Q: What does HSE06 hybrid DFT give for V_O + F near the interface of a-HfO2 on a-SiO2 (2.7 Å from interface 1 on the amorphous HfO2 side) (remark: one site in one model; includes a wider rearrangement of the stack; a lower structure may be missing; not checked against measurements)?
A: The DFT reaction energy of passivation against F2 molecules, E_F at mid-gap in amorphous HfO2 (negative values exothermic) is -4.51 eV and the ΔE_pass for HF → passivated defect + 1/2 H2, E_F at midgap of a-HfO2 (negative = exothermic) is -1.60 eV.